Relaxed structures from a DFT study of these cases:
- Mo(CO)6 adsorbed on a full inhibitor layer of HCOOH (bound by HCOOH → CHO2* + ½ H2; 5.6 per nm²) on bare TiN(100)
- the reaction [CHO2]* + Mo(CO)6 → [CHO2]Mo(CO)5* + CO at a full inhibitor layer of HCOOH (bound by HCOOH → CHO2* + ½ H2; 5.6 per nm²) on bare TiN(100)
- Mo(CO)6 adsorbed on a full inhibitor layer of HCOOH (bound by HCOOH → CHO2* + ½ H2; 5.6 per nm²), less one molecule per cell, on bare TiN(100)
- the reaction [CHO2]* + Mo(CO)6 → [CHO2]Mo(CO)5* + CO at a full inhibitor layer of HCOOH (bound by HCOOH → CHO2* + ½ H2; 5.6 per nm²), less one molecule per cell, on bare TiN(100)

They can include metastable forms and reference structures, such as a clean host or a free molecule. Learned potentials proposed many of the starting structures, and made any amorphous part.

A slab (C16H10MoN80O26Ti80), relaxed in r2SCAN+rVV10 with the first 80 atoms held:
213
Lattice="13.3585 0 0 0 13.3585 0 0 0 27.5" pbc="T T F"
N 0 0 6
N 6.679 0 6
Ti 4.676 0.668 6
Ti 11.355 0.668 6
N 2.672 1.336 6
N 9.351 1.336 6
Ti 0.668 2.004 6
Ti 7.347 2.004 6
N 5.343 2.672 6
N 12.023 2.672 6
Ti 3.34 3.34 6
Ti 10.019 3.34 6
N 1.336 4.008 6
N 8.015 4.008 6
Ti 6.011 4.676 6
Ti 12.691 4.676 6
N 4.008 5.343 6
N 10.687 5.343 6
Ti 2.004 6.011 6
Ti 8.683 6.011 6
N 0 6.679 6
N 6.679 6.679 6
Ti 4.676 7.347 6
Ti 11.355 7.347 6
N 2.672 8.015 6
N 9.351 8.015 6
Ti 0.668 8.683 6
Ti 7.347 8.683 6
N 5.343 9.351 6
N 12.023 9.351 6
Ti 3.34 10.019 6
Ti 10.019 10.019 6
N 1.336 10.687 6
N 8.015 10.687 6
Ti 6.011 11.355 6
Ti 12.691 11.355 6
N 4.008 12.023 6
N 10.687 12.023 6
Ti 2.004 12.691 6
Ti 8.683 12.691 6
Ti 0 0 8.112
Ti 6.679 0 8.112
N 4.676 0.668 8.112
N 11.355 0.668 8.112
Ti 2.672 1.336 8.112
Ti 9.351 1.336 8.112
N 0.668 2.004 8.112
N 7.347 2.004 8.112
Ti 5.343 2.672 8.112
Ti 12.023 2.672 8.112
N 3.34 3.34 8.112
N 10.019 3.34 8.112
Ti 1.336 4.008 8.112
Ti 8.015 4.008 8.112
N 6.011 4.676 8.112
N 12.691 4.676 8.112
Ti 4.008 5.343 8.112
Ti 10.687 5.343 8.112
N 2.004 6.011 8.112
N 8.683 6.011 8.112
Ti 0 6.679 8.112
Ti 6.679 6.679 8.112
N 4.676 7.347 8.112
N 11.355 7.347 8.112
Ti 2.672 8.015 8.112
Ti 9.351 8.015 8.112
N 0.668 8.683 8.112
N 7.347 8.683 8.112
Ti 5.343 9.351 8.112
Ti 12.023 9.351 8.112
N 3.34 10.019 8.112
N 10.019 10.019 8.112
Ti 1.336 10.687 8.112
Ti 8.015 10.687 8.112
N 6.011 11.355 8.112
N 12.691 11.355 8.112
Ti 4.008 12.023 8.112
Ti 10.687 12.023 8.112
N 2.004 12.691 8.112
N 8.683 12.691 8.112
N 6.674 0.002 10.249
Ti 4.669 0.667 10.219
Ti 11.353 0.664 10.215
N 2.672 1.34 10.249
N 9.351 1.332 10.249
Ti 0.67 2.007 10.215
Ti 7.353 2.006 10.219
Ti 3.352 3.347 10.224
Ti 10.026 3.337 10.22
Ti 6.023 4.672 10.223
Ti 12.695 4.68 10.235
Ti 2.009 6.011 10.226
Ti 8.689 6.014 10.229
Ti 11.361 7.343 10.235
Ti 4.674 7.352 10.227
Ti 0.662 8.687 10.235
Ti 7.348 8.678 10.226
Ti 3.333 10.016 10.23
Ti 10.014 10.019 10.225
Ti 5.999 11.357 10.221
Ti 12.686 11.35 10.236
Ti 1.997 12.693 10.221
Ti 8.673 12.684 10.221
N 5.349 2.67 10.254
N 12.026 2.673 10.252
N 1.341 4.01 10.254
N 8.024 4.008 10.254
N 4.016 5.346 10.256
N 10.691 5.342 10.261
N 0.005 6.68 10.264
N 6.681 6.678 10.257
N 2.668 8.016 10.26
N 9.354 8.015 10.259
N 5.342 9.352 10.257
N 12.018 9.351 10.263
N 1.331 10.689 10.262
N 8.006 10.684 10.254
N 3.999 12.022 10.254
N 10.682 12.021 10.255
N 13.355 13.357 10.252
N 11.348 0.661 12.245
N 0.673 2.011 12.245
N 4.646 0.663 12.29
N 7.376 2.009 12.287
N 10.04 3.308 12.287
N 3.381 3.351 12.291
N 6.039 4.65 12.293
N 2.027 5.988 12.292
N 8.678 6.031 12.301
N 11.369 7.321 12.302
N 4.667 7.368 12.299
N 0.653 8.711 12.301
N 7.356 8.662 12.297
N 3.345 10 12.302
N 9.996 10.043 12.289
N 5.984 11.38 12.289
N 1.983 12.722 12.287
N 8.643 12.678 12.283
Ti 6.659 0.002 12.353
Ti 13.347 0.002 12.356
Ti 9.353 1.321 12.353
Ti 2.671 1.351 12.35
Ti 5.363 2.665 12.363
Ti 12.033 2.67 12.356
Ti 1.353 4.01 12.361
Ti 8.036 4.003 12.366
N 12.701 4.67 12.367
Ti 4.033 5.339 12.365
Ti 10.698 5.333 12.38
Ti 0.006 6.67 12.383
Ti 6.684 6.677 12.366
Ti 2.67 8.014 12.374
Ti 9.353 8.014 12.372
Ti 5.339 9.354 12.368
Ti 12.016 9.361 12.381
Ti 1.326 10.698 12.381
Ti 7.992 10.689 12.363
N 12.68 11.361 12.367
Ti 3.986 12.028 12.367
Ti 10.67 12.023 12.365
O 6.513 0.307 14.378
O 13.19 0.326 14.382
O 9.451 0.984 14.383
O 2.543 1.679 14.38
O 5.551 2.349 14.403
O 12.172 2.336 14.382
O 1.562 3.711 14.385
O 8.36 4.132 14.382
O 10.369 5.153 14.394
O 4.362 5.48 14.395
O 6.364 6.52 14.392
O 0.336 6.85 14.394
O 2.35 7.861 14.392
O 9.665 8.183 14.391
O 11.677 9.198 14.395
O 5.658 9.526 14.391
O 7.664 10.557 14.388
O 1.657 10.884 14.396
O 3.667 11.904 14.387
O 10.425 12.31 14.388
C 6.061 1.334 14.945
C 12.671 1.326 14.939
C 2.077 2.706 14.935
C 9.365 4.636 14.949
C 5.358 6.014 14.95
C 6.657 10.05 14.948
C 9.866 13.292 14.939
C 1.332 7.377 14.954
C 10.671 8.691 14.953
C 2.658 11.405 14.952
H 6.124 1.343 16.042
H 12.654 1.317 16.041
H 2.11 2.721 16.035
H 9.364 4.62 16.046
H 5.347 6.044 16.049
H 1.311 7.421 16.05
H 6.65 10.066 16.047
H 9.737 13.233 16.03
H 10.668 8.693 16.052
H 2.653 11.428 16.05
O 2.673 5.29 17.079
O 3.601 0.632 17.167
O 7.032 3.841 17.156
C 3.885 1.587 17.723
C 6.072 3.612 17.728
C 3.287 4.535 17.675
Mo 4.384 3.242 18.847
C 2.718 2.905 19.996
C 5.479 2.012 20.068
C 4.873 4.825 20.054
O 1.791 2.723 20.636
O 5.143 5.697 20.74
O 6.091 1.335 20.754

A slab (C16H10MoN80O26Ti80), relaxed in r2SCAN+rVV10 with the first 80 atoms held:
213
Lattice="13.3585 0 0 0 13.3585 0 0 0 27.5" pbc="T T F"
N 0 0 6
N 6.679 0 6
Ti 4.676 0.668 6
Ti 11.355 0.668 6
N 2.672 1.336 6
N 9.351 1.336 6
Ti 0.668 2.004 6
Ti 7.347 2.004 6
N 5.343 2.672 6
N 12.023 2.672 6
Ti 3.34 3.34 6
Ti 10.019 3.34 6
N 1.336 4.008 6
N 8.015 4.008 6
Ti 6.011 4.676 6
Ti 12.691 4.676 6
N 4.008 5.343 6
N 10.687 5.343 6
Ti 2.004 6.011 6
Ti 8.683 6.011 6
N 0 6.679 6
N 6.679 6.679 6
Ti 4.676 7.347 6
Ti 11.355 7.347 6
N 2.672 8.015 6
N 9.351 8.015 6
Ti 0.668 8.683 6
Ti 7.347 8.683 6
N 5.343 9.351 6
N 12.023 9.351 6
Ti 3.34 10.019 6
Ti 10.019 10.019 6
N 1.336 10.687 6
N 8.015 10.687 6
Ti 6.011 11.355 6
Ti 12.691 11.355 6
N 4.008 12.023 6
N 10.687 12.023 6
Ti 2.004 12.691 6
Ti 8.683 12.691 6
Ti 0 0 8.112
Ti 6.679 0 8.112
N 4.676 0.668 8.112
N 11.355 0.668 8.112
Ti 2.672 1.336 8.112
Ti 9.351 1.336 8.112
N 0.668 2.004 8.112
N 7.347 2.004 8.112
Ti 5.343 2.672 8.112
Ti 12.023 2.672 8.112
N 3.34 3.34 8.112
N 10.019 3.34 8.112
Ti 1.336 4.008 8.112
Ti 8.015 4.008 8.112
N 6.011 4.676 8.112
N 12.691 4.676 8.112
Ti 4.008 5.343 8.112
Ti 10.687 5.343 8.112
N 2.004 6.011 8.112
N 8.683 6.011 8.112
Ti 0 6.679 8.112
Ti 6.679 6.679 8.112
N 4.676 7.347 8.112
N 11.355 7.347 8.112
Ti 2.672 8.015 8.112
Ti 9.351 8.015 8.112
N 0.668 8.683 8.112
N 7.347 8.683 8.112
Ti 5.343 9.351 8.112
Ti 12.023 9.351 8.112
N 3.34 10.019 8.112
N 10.019 10.019 8.112
Ti 1.336 10.687 8.112
Ti 8.015 10.687 8.112
N 6.011 11.355 8.112
N 12.691 11.355 8.112
Ti 4.008 12.023 8.112
Ti 10.687 12.023 8.112
N 2.004 12.691 8.112
N 8.683 12.691 8.112
Ti 4.668 0.666 10.221
Ti 11.353 0.664 10.214
N 9.351 1.331 10.249
Ti 0.67 2.007 10.215
Ti 7.353 2.005 10.218
Ti 3.35 3.346 10.223
Ti 10.026 3.338 10.22
Ti 6.023 4.673 10.221
Ti 12.695 4.68 10.235
Ti 2.009 6.011 10.225
Ti 8.69 6.014 10.229
Ti 11.361 7.343 10.235
Ti 4.674 7.352 10.226
Ti 0.662 8.687 10.235
Ti 7.348 8.678 10.225
Ti 3.333 10.017 10.231
Ti 10.014 10.019 10.225
Ti 5.999 11.357 10.223
Ti 12.686 11.351 10.237
Ti 1.997 12.694 10.223
Ti 8.672 12.683 10.222
N 6.673 0.002 10.251
N 2.672 1.34 10.252
N 5.349 2.669 10.252
N 12.026 2.673 10.251
N 1.341 4.01 10.254
N 8.024 4.008 10.254
N 4.016 5.346 10.255
N 10.691 5.342 10.261
N 0.005 6.68 10.264
N 6.681 6.678 10.257
N 2.668 8.016 10.259
N 9.355 8.015 10.259
N 5.342 9.352 10.257
N 12.018 9.351 10.264
N 1.331 10.689 10.262
N 8.006 10.684 10.255
N 3.998 12.022 10.256
N 10.682 12.021 10.255
N 13.355 13.357 10.253
N 11.347 0.661 12.244
N 0.674 2.011 12.247
N 4.647 0.663 12.294
N 7.378 2.01 12.281
N 10.039 3.308 12.286
N 3.381 3.352 12.288
N 6.039 4.65 12.287
N 2.027 5.988 12.29
N 8.678 6.03 12.301
N 11.369 7.321 12.302
N 4.667 7.368 12.297
N 0.653 8.709 12.303
N 7.356 8.66 12.294
N 3.345 10 12.303
N 9.996 10.042 12.289
N 5.985 11.38 12.293
N 1.983 12.723 12.292
N 8.642 12.678 12.283
Ti 6.659 0.002 12.355
Ti 13.348 0.004 12.359
Ti 9.353 1.322 12.352
Ti 2.671 1.352 12.357
Ti 5.362 2.667 12.356
Ti 12.033 2.671 12.355
Ti 1.352 4.009 12.36
Ti 8.037 4.003 12.364
N 12.701 4.67 12.365
Ti 4.031 5.34 12.365
Ti 10.698 5.333 12.378
Ti 0.007 6.671 12.381
Ti 6.683 6.676 12.369
Ti 2.67 8.015 12.372
Ti 9.353 8.014 12.371
Ti 5.339 9.355 12.369
Ti 12.015 9.359 12.382
Ti 1.324 10.698 12.378
Ti 7.992 10.69 12.365
N 12.679 11.361 12.368
Ti 3.985 12.029 12.367
Ti 10.671 12.022 12.365
O 6.532 0.331 14.38
O 13.182 0.335 14.38
O 9.454 0.984 14.382
O 2.559 1.693 14.398
O 12.164 2.345 14.375
O 5.572 2.373 14.384
O 1.569 3.721 14.384
O 8.357 4.128 14.388
O 10.366 5.153 14.396
O 4.358 5.472 14.388
O 6.364 6.501 14.389
O 0.346 6.833 14.396
O 2.36 7.846 14.392
O 9.665 8.179 14.391
O 11.677 9.195 14.396
O 5.671 9.5 14.389
O 7.678 10.529 14.387
O 1.661 10.859 14.399
O 3.668 11.888 14.397
O 10.424 12.309 14.388
C 12.657 1.332 14.936
C 6.106 1.376 14.933
C 2.105 2.733 14.945
C 5.364 5.979 14.949
C 6.69 9.984 14.948
C 9.868 13.292 14.939
C 9.364 4.635 14.951
C 1.354 7.338 14.954
C 10.67 8.688 14.953
C 2.673 11.355 14.954
H 12.625 1.318 16.035
H 6.217 1.425 16.027
H 2.169 2.779 16.042
H 5.37 5.964 16.047
H 6.723 9.923 16.043
H 9.739 13.233 16.03
H 9.366 4.624 16.05
H 1.357 7.334 16.053
H 10.668 8.687 16.052
H 2.692 11.315 16.054
O 5.577 12.147 17
O 1.269 0.229 17.205
O 4.66 3.445 17.23
C 4.988 12.888 17.635
C 2.231 0.452 17.777
C 4.402 2.476 17.774
Mo 3.935 0.796 18.873
C 5.634 1.092 19.985
C 3.465 12.544 20.052
C 2.876 1.997 20.153
O 6.583 1.248 20.599
O 3.199 11.657 20.718
O 2.283 2.661 20.868

A slab (C16H10MoN80O26Ti80), relaxed in r2SCAN+rVV10 with the first 80 atoms held:
213
Lattice="13.3585 0 0 0 13.3585 0 0 0 27.5" pbc="T T F"
N 0 0 6
N 6.679 0 6
Ti 4.676 0.668 6
Ti 11.355 0.668 6
N 2.672 1.336 6
N 9.351 1.336 6
Ti 0.668 2.004 6
Ti 7.347 2.004 6
N 5.343 2.672 6
N 12.023 2.672 6
Ti 3.34 3.34 6
Ti 10.019 3.34 6
N 1.336 4.008 6
N 8.015 4.008 6
Ti 6.011 4.676 6
Ti 12.691 4.676 6
N 4.008 5.343 6
N 10.687 5.343 6
Ti 2.004 6.011 6
Ti 8.683 6.011 6
N 0 6.679 6
N 6.679 6.679 6
Ti 4.676 7.347 6
Ti 11.355 7.347 6
N 2.672 8.015 6
N 9.351 8.015 6
Ti 0.668 8.683 6
Ti 7.347 8.683 6
N 5.343 9.351 6
N 12.023 9.351 6
Ti 3.34 10.019 6
Ti 10.019 10.019 6
N 1.336 10.687 6
N 8.015 10.687 6
Ti 6.011 11.355 6
Ti 12.691 11.355 6
N 4.008 12.023 6
N 10.687 12.023 6
Ti 2.004 12.691 6
Ti 8.683 12.691 6
Ti 0 0 8.112
Ti 6.679 0 8.112
N 4.676 0.668 8.112
N 11.355 0.668 8.112
Ti 2.672 1.336 8.112
Ti 9.351 1.336 8.112
N 0.668 2.004 8.112
N 7.347 2.004 8.112
Ti 5.343 2.672 8.112
Ti 12.023 2.672 8.112
N 3.34 3.34 8.112
N 10.019 3.34 8.112
Ti 1.336 4.008 8.112
Ti 8.015 4.008 8.112
N 6.011 4.676 8.112
N 12.691 4.676 8.112
Ti 4.008 5.343 8.112
Ti 10.687 5.343 8.112
N 2.004 6.011 8.112
N 8.683 6.011 8.112
Ti 0 6.679 8.112
Ti 6.679 6.679 8.112
N 4.676 7.347 8.112
N 11.355 7.347 8.112
Ti 2.672 8.015 8.112
Ti 9.351 8.015 8.112
N 0.668 8.683 8.112
N 7.347 8.683 8.112
Ti 5.343 9.351 8.112
Ti 12.023 9.351 8.112
N 3.34 10.019 8.112
N 10.019 10.019 8.112
Ti 1.336 10.687 8.112
Ti 8.015 10.687 8.112
N 6.011 11.355 8.112
N 12.691 11.355 8.112
Ti 4.008 12.023 8.112
Ti 10.687 12.023 8.112
N 2.004 12.691 8.112
N 8.683 12.691 8.112
Ti 4.669 0.667 10.218
Ti 11.353 0.664 10.216
N 2.672 1.34 10.25
N 9.351 1.332 10.249
Ti 0.67 2.008 10.215
Ti 7.353 2.005 10.219
Ti 3.351 3.346 10.222
Ti 10.026 3.337 10.221
Ti 6.023 4.672 10.222
Ti 12.695 4.68 10.236
Ti 2.009 6.011 10.225
Ti 8.69 6.014 10.23
Ti 11.361 7.343 10.235
Ti 4.675 7.352 10.226
Ti 0.661 8.687 10.235
Ti 7.349 8.678 10.226
Ti 3.333 10.016 10.229
Ti 10.014 10.02 10.226
Ti 6 11.358 10.221
Ti 12.686 11.351 10.237
Ti 1.996 12.694 10.222
Ti 8.672 12.684 10.222
N 6.674 0.002 10.252
N 13.355 -0.001 10.253
N 5.349 2.67 10.252
N 12.026 2.673 10.251
N 1.341 4.01 10.255
N 8.024 4.008 10.255
N 4.016 5.346 10.254
N 10.691 5.342 10.261
N 0.004 6.68 10.264
N 6.681 6.678 10.257
N 2.668 8.015 10.259
N 9.355 8.015 10.259
N 5.342 9.352 10.256
N 12.018 9.351 10.264
N 1.331 10.689 10.261
N 8.007 10.684 10.255
N 3.999 12.022 10.253
N 10.682 12.021 10.255
N 11.349 0.661 12.248
N 0.674 2.012 12.245
N 4.646 0.662 12.287
N 7.376 2.009 12.287
N 10.039 3.309 12.288
N 3.381 3.352 12.285
N 6.038 4.65 12.29
N 2.027 5.988 12.289
N 8.678 6.031 12.302
N 11.369 7.32 12.302
N 4.667 7.369 12.297
N 0.654 8.709 12.302
N 7.356 8.661 12.298
N 3.345 9.999 12.297
N 9.996 10.043 12.29
N 5.985 11.38 12.288
N 1.984 12.721 12.294
N 8.641 12.679 12.285
Ti 6.659 0.004 12.362
Ti 13.348 0.002 12.357
Ti 9.352 1.322 12.354
Ti 2.669 1.351 12.355
Ti 5.363 2.667 12.362
Ti 12.033 2.67 12.354
Ti 1.351 4.009 12.364
Ti 8.037 4.003 12.366
N 12.701 4.67 12.367
Ti 4.032 5.34 12.364
Ti 10.698 5.333 12.379
Ti 0.007 6.671 12.382
Ti 6.683 6.677 12.369
Ti 2.67 8.015 12.371
Ti 9.353 8.014 12.373
Ti 5.34 9.353 12.367
Ti 12.017 9.36 12.381
Ti 1.324 10.699 12.375
Ti 7.991 10.69 12.364
N 12.68 11.362 12.373
Ti 3.986 12.029 12.359
Ti 10.671 12.023 12.366
O 6.488 0.315 14.385
O 13.208 0.34 14.389
O 9.454 0.989 14.384
O 2.561 1.693 14.379
O 12.18 2.347 14.381
O 5.53 2.356 14.385
O 1.592 3.727 14.387
O 8.357 4.132 14.389
O 10.367 5.153 14.395
O 4.357 5.475 14.388
O 6.362 6.506 14.39
O 0.348 6.834 14.397
O 2.362 7.847 14.391
O 9.663 8.184 14.392
O 11.681 9.188 14.393
O 5.659 9.522 14.389
O 7.663 10.555 14.389
O 1.678 10.84 14.4
O 3.691 11.86 14.386
O 10.422 12.313 14.385
C 6.01 1.336 14.946
C 12.693 1.346 14.94
C 2.148 2.743 14.937
C 5.363 5.984 14.948
C 6.657 10.046 14.948
C 2.712 11.302 14.944
C 9.873 13.298 14.939
C 9.366 4.636 14.952
C 1.356 7.338 14.954
C 10.672 8.69 14.952
H 6.011 1.337 16.044
H 12.691 1.352 16.042
H 2.279 2.802 16.028
H 5.368 5.972 16.047
H 6.649 10.06 16.047
H 2.768 11.207 16.038
H 9.755 13.241 16.032
H 9.37 4.621 16.05
H 1.361 7.334 16.053
H 10.668 8.698 16.051
O 12.566 11.429 16.391
O 3.371 0.525 17.088
C 13.261 11.833 17.194
C 2.518 0.011 17.647
O 2.654 9.709 18.659
C 2.088 10.699 18.714
C 0.024 0.886 18.84
Mo 1.06 12.476 18.794
O 12.804 1.872 18.862
C 13.036 11.625 20.045
C 2.12 13.041 20.447
O 12.276 11.16 20.759
O 2.709 13.346 21.377

A slab (C16H10MoN80O26Ti80), relaxed in r2SCAN+rVV10 with the first 80 atoms held:
213
Lattice="13.3585 0 0 0 13.3585 0 0 0 27.5" pbc="T T F"
N 0 0 6
N 6.679 0 6
Ti 4.676 0.668 6
Ti 11.355 0.668 6
N 2.672 1.336 6
N 9.351 1.336 6
Ti 0.668 2.004 6
Ti 7.347 2.004 6
N 5.343 2.672 6
N 12.023 2.672 6
Ti 3.34 3.34 6
Ti 10.019 3.34 6
N 1.336 4.008 6
N 8.015 4.008 6
Ti 6.011 4.676 6
Ti 12.691 4.676 6
N 4.008 5.343 6
N 10.687 5.343 6
Ti 2.004 6.011 6
Ti 8.683 6.011 6
N 0 6.679 6
N 6.679 6.679 6
Ti 4.676 7.347 6
Ti 11.355 7.347 6
N 2.672 8.015 6
N 9.351 8.015 6
Ti 0.668 8.683 6
Ti 7.347 8.683 6
N 5.343 9.351 6
N 12.023 9.351 6
Ti 3.34 10.019 6
Ti 10.019 10.019 6
N 1.336 10.687 6
N 8.015 10.687 6
Ti 6.011 11.355 6
Ti 12.691 11.355 6
N 4.008 12.023 6
N 10.687 12.023 6
Ti 2.004 12.691 6
Ti 8.683 12.691 6
Ti 0 0 8.112
Ti 6.679 0 8.112
N 4.676 0.668 8.112
N 11.355 0.668 8.112
Ti 2.672 1.336 8.112
Ti 9.351 1.336 8.112
N 0.668 2.004 8.112
N 7.347 2.004 8.112
Ti 5.343 2.672 8.112
Ti 12.023 2.672 8.112
N 3.34 3.34 8.112
N 10.019 3.34 8.112
Ti 1.336 4.008 8.112
Ti 8.015 4.008 8.112
N 6.011 4.676 8.112
N 12.691 4.676 8.112
Ti 4.008 5.343 8.112
Ti 10.687 5.343 8.112
N 2.004 6.011 8.112
N 8.683 6.011 8.112
Ti 0 6.679 8.112
Ti 6.679 6.679 8.112
N 4.676 7.347 8.112
N 11.355 7.347 8.112
Ti 2.672 8.015 8.112
Ti 9.351 8.015 8.112
N 0.668 8.683 8.112
N 7.347 8.683 8.112
Ti 5.343 9.351 8.112
Ti 12.023 9.351 8.112
N 3.34 10.019 8.112
N 10.019 10.019 8.112
Ti 1.336 10.687 8.112
Ti 8.015 10.687 8.112
N 6.011 11.355 8.112
N 12.691 11.355 8.112
Ti 4.008 12.023 8.112
Ti 10.687 12.023 8.112
N 2.004 12.691 8.112
N 8.683 12.691 8.112
Ti 4.668 0.666 10.218
Ti 11.354 0.666 10.212
N 9.351 1.332 10.247
Ti 0.671 2.009 10.214
Ti 7.35 2.002 10.214
Ti 3.349 3.346 10.221
Ti 10.027 3.34 10.231
Ti 6.024 4.672 10.221
Ti 12.697 4.68 10.244
Ti 2.008 6.01 10.226
Ti 8.691 6.017 10.233
Ti 11.362 7.341 10.245
Ti 4.675 7.351 10.225
Ti 0.662 8.685 10.234
Ti 7.349 8.677 10.225
Ti 3.333 10.016 10.228
Ti 10.014 10.018 10.221
Ti 12.687 11.35 10.233
Ti 5.997 11.357 10.219
Ti 1.997 12.693 10.219
Ti 8.671 12.684 10.219
N 6.672 0.001 10.251
N 2.671 1.34 10.25
N 5.347 2.669 10.251
N 12.026 2.674 10.253
N 1.341 4.01 10.256
N 8.023 4.008 10.255
N 4.016 5.346 10.255
N 10.693 5.343 10.275
N 0.004 6.679 10.268
N 6.681 6.678 10.258
N 2.669 8.015 10.257
N 9.356 8.014 10.26
N 12.019 9.35 10.262
N 5.342 9.352 10.257
N 1.332 10.688 10.26
N 8.005 10.684 10.253
N 3.998 12.022 10.254
N 10.682 12.021 10.251
N 13.356 13.357 10.25
N 11.347 0.659 12.243
N 0.673 2.01 12.247
N 4.645 0.661 12.288
Ti 9.351 1.314 12.344
N 7.372 2.004 12.271
N 10.043 3.308 12.292
N 3.381 3.351 12.284
N 6.037 4.649 12.291
N 2.029 5.986 12.287
N 8.682 6.031 12.316
N 11.37 7.324 12.33
N 4.668 7.369 12.295
N 0.653 8.71 12.306
N 7.355 8.662 12.293
N 3.346 9.998 12.298
N 9.994 10.048 12.269
N 5.983 11.38 12.287
N 1.983 12.722 12.286
N 8.64 12.678 12.281
Ti 6.657 0.003 12.363
Ti 13.348 -0.001 12.354
Ti 2.667 1.351 12.359
Ti 5.359 2.662 12.361
Ti 12.04 2.665 12.356
Ti 1.353 4.009 12.371
Ti 8.017 4.009 12.355
N 12.704 4.668 12.375
Ti 4.036 5.339 12.368
Ti 10.697 5.343 12.38
Ti 0.011 6.672 12.391
Ti 6.688 6.679 12.374
Ti 2.674 8.017 12.369
Ti 9.354 8.013 12.374
Ti 5.34 9.352 12.372
Ti 12.019 9.356 12.378
Ti 1.324 10.697 12.379
Ti 7.99 10.693 12.362
N 12.681 11.363 12.359
Ti 3.985 12.027 12.369
Ti 10.671 12.023 12.358
O 6.501 0.323 14.381
O 13.196 0.31 14.378
O 9.455 0.972 14.382
O 2.559 1.689 14.381
O 12.178 2.319 14.39
O 5.539 2.36 14.379
O 1.584 3.719 14.386
O 8.352 3.995 14.376
O 4.361 5.475 14.388
O 6.369 6.497 14.382
O 0.383 6.817 14.401
O 2.392 7.835 14.377
O 9.625 8.297 14.373
O 11.63 9.32 14.385
O 5.667 9.52 14.385
O 7.665 10.56 14.382
O 1.654 10.876 14.384
O 3.664 11.891 14.384
O 10.419 12.296 14.375
O 10.368 5.005 14.545
C 9.54 4.047 14.782
C 6.031 1.348 14.943
C 12.681 1.307 14.944
C 2.131 2.732 14.944
C 5.37 5.981 14.948
C 10.563 8.932 14.925
C 6.666 10.039 14.947
C 2.655 11.389 14.95
C 9.867 13.276 14.937
C 1.409 7.298 14.952
H 9.931 3.179 15.324
H 12.672 1.295 16.044
H 6.054 1.36 16.041
H 2.232 2.781 16.037
H 5.382 5.971 16.046
H 1.45 7.249 16.046
H 10.433 9.175 15.987
H 6.668 10.037 16.045
H 2.642 11.401 16.046
H 9.742 13.211 16.027
C 8.944 6.776 16.829
C 11.903 7.064 16.814
O 12.089 11.402 16.824
Mo 10.568 5.512 16.904
O 8.043 7.474 16.919
C 13.209 11.32 16.906
C 12.184 4.267 17.034
O 12.638 7.912 17.054
O 13.101 3.598 17.194
C 9.334 4.038 17.564
O 8.667 3.25 18.066
C 10.705 5.894 18.808
O 10.788 6.119 19.936
